We ran r2SCAN on an O atom (bonded to 2 In and 2 Zn; 3.82 Å from the defect) at interstitial H (charge +1; as a hydroxyl; nearest metals Zn at 2.4 Å, In at 2.5 Å, Zn at 2.5 Å, In at 2.6 Å and In at 2.6 Å) in amorphous mixed oxide of indium, gallium and zinc in the atomic proportions 4:2:3 (remark: such values missed their lab check; a learned potential made the glass) and found that its quadrupole coupling C_Q of ¹⁷O is 2.31 MHz and its field-gradient asymmetry η is 0.52.
When HfCl4 on fluorinated wurtzite ZnO(0001) (5.6 bridging F/nm²) (not dissociated, surface concentration 0.92E14 cm-2) is calculated with rev-vdW-DF2//r²SCAN+rVV10 (remark: not checked against measurements; the slab has an unscreened polarization field; a bond of the surface opens), the adsorption energy (negative if bound) is -2.52 eV.
When a supported Rh_2 cluster on bare GaN(10-10) (putative global minimum, unreacted with the surface) is calculated with PBEsol (remark: the same calculation in r2SCAN+rVV10 missed its lab check), the binding energy per atom against isolated adatoms (positive if bound) is 0.76 eV, the energy to detach one atom as an isolated adatom is 1.53 eV, the energy per atom relative to the bulk metal is 2.15 eV and the binding energy per atom against free atoms (positive if bound) is 4.52 eV.
We ran r²SCAN ΔSCF on r²SCAN+rVV10 geometries on a C atom (in CO; bonded to O, and to Ru of the surface; one of 2 alike) of the adsorbed product of the step W(CO)5* → W(CO)4* + CO* (earlier: W(CO)6 dissociates at its bond to CO) on bare Ru(0001) (coverage 0.99 per nm²) (remark: its lab check passed, but had no case like this; the product may have lower forms) and found that its core-level C 1s binding energy (from the Fermi level, calibrated to one measured line) is 285.56 eV.
When a vacancy of N next to a vacancy of Si in beta-Si3N4 in P63/m (charge 0, spin 1/2, on the N site with 3 Si at a mean 1.73 Å, about Cs symmetry, nucleus: Si with 4 N at 1.63 to 1.77 Å, 4.28 Å from the atom with the most spin, mean of 2 alike) is calculated with PBEsol on HSE06 geometries, the net spin on the atom (in its Voronoi cell) is 0.004 electrons.
We ran LDA on tetragonal (P42/nmc) Hf0.5Zr0.5O2 with Y on 6.25% of the cation sites and compensating vacancies on 1.56% of the O sites (clamped to the polar phase's (111) plane at 0% biaxial strain, in its own lowest orientation, one quasi-random Hf15Zr15Y2O63 cell) (remark: not checked against measurements) and found that its mean optical permittivity is 5.33.
When a rutile cell of 8 TiO2 formula units with 2 Ti replaced with Sc and 1 O atom removed (lowest arrangement found, (110) film clamped to the lattice of RuO2, space group Imm2) is calculated with LDA (remark: not checked against measurements; for one orientation of the dopants), the strain energy relative to the stress-free cell is 49.8 meV per formula unit, the mean in-plane stress (positive if tensile) is -6.0 GPa, the strain imposed on the film's plane through the basal lattice constant (positive if tensile) is -3.60 % and the strain imposed on the film's plane through lattice constant c (positive if tensile) is 1.79 %.
When the gas-phase dissociative ionization e⁻ + AlBr3(PMe3) → AlBr3⁺ + PMe3 + 2 e⁻ is calculated with ωB97M-V//ωB97X-D3(BJ) (remark: not checked against measurements), the thermochemical threshold energy at 0 K is 12.00 eV.
When Ti at the coincidence interface between Cu(111) and Ti-terminated TiN(111) (A = 0.66 nm² per solute, coincidence lattice of 4:3 surface meshes, azimuthal rotation 30°, TiN strained by -2.4% and -2.4%) is calculated with PBEsol (remark: the same calculation in r2SCAN missed its lab check; an idealized interface, with no sites tried inside the TiN; the conductor would break within itself first), the Rice-Wang change in the work of separation per solute atom (negative if embrittling) (solute on the TiN fracture surface) is 1.04 eV.
We ran rev-vdW-DF2 on Ir(EtCp)(cod) adsorbed on Al/Ir-terminated IrAl(110) precovered with 4.5 Al per nm² (1.79 nm² cell, cod: 1,5-cyclooctadiene) (remark: this method missed its lab check on clean surfaces; it binds differently on the clean surface) and found that its change in adsorption energy from the clean surface (positive if weaker) is -1.83 eV.
When the reaction 2 MoO2Cl2(g) + 8 HCOOH(g) → Mo(s) + MoCl4(g) + 8 CO2(g) + 4 H2(g) + 4 H2O(g) is calculated with ωB97M(2) with measured sublimation enthalpies (remark: the same calculation in ωB97M-V missed its lab check), the reaction enthalpy at 298 K is -1.24 eV.
When the gas-phase dissociation SiCl2(OMe) → SiCl2 + OCH3 is calculated with CCSD(T)//ωB97X-D3(BJ) (remark: not checked against measurements), the bond dissociation energy at 0 K is 3.06 eV.
We ran PBEsol on bromine on the carbon site in zinc blende SiC (charge state +3) (remark: from a small supercell, whose images affect the defect strongly) and found that its on-site force constant of Br (in any direction) is 13.9 eV/Å².
When an O atom (bonded to 2 In and 2 Zn at 2.01 to 2.22 Å) in amorphous mixed oxide of indium, gallium and zinc in the atomic proportions 1:1:4 (non-defective cell, melt-quench realization 1) is calculated with r2SCAN (remark: such values missed their lab check; a learned potential made the glass), the quadrupole coupling C_Q of ¹⁷O is 2.13 MHz and the field-gradient asymmetry η is 0.48.
When near-interface oxygen vacancy in a-Al2O3/a-InGaZnO4 (interface 1, depth 6.4 Å into a-InGaZnO4, CN(In) = 2, CN(Zn) = 2) is calculated with HISS (remark: one site in one model; shallow levels aren't counted; the defect moves or rebonds away from this site; a lower structure may be missing), the stable charge with the Fermi level at the VBM of amorphous InGaZnO4 is 2 e and the stable charge with the Fermi level at the CBM of amorphous InGaZnO4 is 0.00 e.
When HBr* on Si-terminated TiSi(210) (cell axes b < c < a) is calculated with rev-vdW-DF2, the zero-point energy change on adsorption is 0.04 eV, the net Bader charge on the adsorbate is -0.03 e, the work function change on adsorption (one adsorbate per 0.97 nm²) is -0.45 eV and the highest harmonic wavenumber of the adsorbate is 2307 cm-1.
We ran r2SCAN on an O atom (bonded to 2 In, 1 Ga and 1 Zn; 3.96 Å from the defect) at an O vacancy holding one H (charge +1; as H on metal; the missing O was bonded to 2 In and 1 Zn; nearest metals In at 1.9 Å, Zn at 2.3 Å, In at 2.6 Å, Ga at 2.9 Å and Ga at 3.3 Å) in amorphous mixed oxide of indium, gallium and zinc in the atomic proportions 3:2:1 (remark: not checked against measurements; a learned potential made the glass; includes a lasting rearrangement of the glass; without the cell's charged background, about 0.2 eV higher per unit of positive charge; with the core hole its sign may differ) and found that its initial-state O 1s binding-energy shift (relative to its element's mean in the defect-free film) is 1.06 eV and its initial-state O 1s binding-energy shift (relative to the same atom without the defect) is 0.36 eV.
When an extra Ru atom in amorphous LaAlO3 (mean over cells' lowest sites) is calculated with HSE06 on r²SCAN geometries (remark: not checked against measurements; a learned potential made the glass), the transition level above valence band (+4/+3) is 1.52 eV, the transition level above valence band (+3/+2) is 2.16 eV, the transition level above valence band (+2/+1) is 2.82 eV, the transition level above valence band (+1/0) is 3.59 eV and the transition level above valence band (0/-1) is 3.95 eV.
We ran r²SCAN+rVV10 on one Kr atom in a-ZrO2 (at the bottleneck of one simulation cell, within a ring of 5 Zr and 5 O, centered 1.79 Å from the nearest atom of the unperturbed glass, shortest contact Kr···O 2.52 Å) (remark: not checked against measurements; a learned potential made the glass; bonds of the glass change; a lower path may be missing) and found that its barrier to permeation (highest point of the easiest path through the glass, relative to the free gas) is 5.56 eV, its barrier to diffusion (highest point of the easiest path through the glass, relative to the lowest site) is 3.79 eV and its zero-point correction to the barrier to permeation is 0.02 eV.
When adsorbed CHC on the Co/Si-terminated (110) surface of CoSi2 (surface cell area 1.21 nm²) is calculated with RPBE//rev-vdW-DF2 (remark: not checked against measurements; the surface itself rearranges; at best metastable in rev-vdW-DF2), the mean formation energy per adsorbate (9.9 per nm², against CH4(g) and H2(g)) is 4.42 eV.
When an O atom (bonded to 1 In, 2 Ga and 1 Zn at 1.89 to 2.18 Å) in amorphous InGaZnO4 (defect-free, quenched sample 6) is calculated with r2SCAN (remark: such values missed their lab check; a learned potential made the glass), the quadrupole coupling C_Q of ¹⁷O is 2.21 MHz and the field-gradient asymmetry η is 0.58.
We ran r²SCAN+rVV10//rev-vdW-DF2 on MoCl5 in P-1 (remark: not checked against measurements; has imaginary modes; open d shells are described poorly without a U) and found that its harmonic enthalpy of formation at 298 K (from solid Mo and Cl2 gas at 1 bar) is -1.085 eV/atom.
We ran CCSD(T)//PBE0-D3(BJ) on the gas-phase reaction MoCpEt(CO)3 + NH3 → MoEt(NH2)(CO)3 + CpH (remark: not checked against measurements) and found that its reaction enthalpy at 298 K is 196.9 kJ/mol.
We ran r²SCAN+rVV10 on the band of the torsion of NH2 bonded to Al (mixed with the rock of NH2 bonded to Al; wag of NH2 bonded to Al; one mode per cell) on AlN(10-10) fully covered with Al–NH2 and N–H groups (one adsorbate per top-layer Al or N) (cell area 0.9 nm²) and found that its harmonic wavenumber is 616 cm-1 and its harmonic wavenumber with D in place of H is 465 cm-1.
When polar orthorhombic (Pca21) Hf0.5Zr0.5O2 with Y on 12.5% of the cation sites and compensating vacancies on 3.12% of the O sites (fully relaxed, one Hf14Zr14Y4O62 special quasirandom structure (SQS), single-domain, x_1 along the long axis and x_3 along P, with P referenced to fluorite) is calculated with r²SCAN+rVV10 (remark: not checked against measurements), the elastic constant C44 is 74 GPa, the elastic constant C55 is 63 GPa and the elastic constant C66 is 99 GPa.
We ran transition-state theory on HSE06-D3(BJ)//r²SCAN+rVV10 on the reaction SiCl4(g) + H* → SiCl3* + HCl(g) (exchange with a surface group; the two bonds swap partners) at a surface Ge atom on hydrogen-passivated germanium (111) surface (1.25 nm² surface cell) (remark: not checked against measurements) and found that its log10 of the rate of crossing the barrier in s⁻¹ (from the gas at 1 Torr, per free site, 300 °C) is -13.9, its log10 of the rate of crossing the barrier in s⁻¹ (from the gas at 1 Torr, per free site, 400 °C) is -11.4, its log10 of the rate of crossing the barrier in s⁻¹ (from the gas at 1 Torr, per free site, 500 °C) is -9.6, its log10 of the rate constant of crossing the barrier in s⁻¹ (from the adsorbed state, 300 °C) is -6.1, its log10 of the rate constant of crossing the barrier in s⁻¹ (from the adsorbed state, 400 °C) is -3.2 and its log10 of the rate constant of crossing the barrier in s⁻¹ (from the adsorbed state, 500 °C) is -1.1.
We ran r2SCAN on an aluminum substitutional in Hf in P6_3/mmc (remark: not checked against measurements) and found that its solution energy (against bulk Al) is -0.67 eV.
When the reaction Si2H6* → 2 SiH3* on Si-terminated tetragonal MoSi2(112) precovered with 12.1 O per nm² (1.24 nm² cell) is calculated with r²SCAN+rVV10//rev-vdW-DF2 (remark: the same calculation in rev-vdW-DF2 missed its lab check on clean surfaces' barriers; the surface itself rearranges; the layer has a lower arrangement that the search missed; the layer rearranges into a lower form than its reference; may include a further rebuilding of the surface; only an estimate, as no saddle converged), the activation barrier from the adsorbed reactant is 2.18 eV and the reverse activation barrier from the separately adsorbed products is 2.43 eV.
We ran rev-vdW-DF2 on inward hopping of N at the Si termination of C54-TiSi2(111) (axes a < b < c, 1.5 N atoms/nm², from its most stable site on the surface to that up to 2.15 Å deep) (remark: not checked against measurements; the clean surface is partly reconstructed) and found that its overall barrier (without zero-point energy) is 1.19 eV, its zero-point correction to the barrier is -0.03 eV and its rate prefactor (300 °C) is 7.5e+12 s⁻¹.
We ran ωB97M-V//r²SCAN+rVV10 on the reaction Hf* + NMe3(g) → Hf(NMe3)* at a top Hf atom (originally bonded to 4 O and 3 Cl) on Cl-terminated m-HfO2(-111) (9.2 Cl nm⁻²) (1.31 nm² surface cell) (remark: not checked against measurements; includes the strain of a crowded layer; may include a rearrangement of the surface) and found that its reaction energy of the ligand's uptake is -1.35 eV.
When gaseous RuO(dmbd)(CO)2 (dmbd: 2,3-dimethylbutadiene) is calculated with PBE0-D3(BJ)//ωB97X-D3(BJ), the energy of the triplet relative to the singlet is 12.8 kJ/mol.
When aqueous Si-N bond scission in SiH(OH)2-NHSiH3 (a cluster representing silicon nitride) by HF in the presence of H3O⁺ (3 extra explicit H2O, [preassociated etchant] = 1 M, associative mechanism) is calculated with PBE0-D3(BJ)/SMD//B3LYP-D4 (remark: this method missed its lab check; ωB97M-V's Si-N barriers are far below those from measured etch rates), the Gibbs energy barrier at 25 °C (largest rise from the reactants or any minimum reached first) is 28.5 kJ/mol and the log10 of the Eyring rate per bond in s⁻¹ (25 °C, 1 mol/L of preassociated etchant) is 7.8.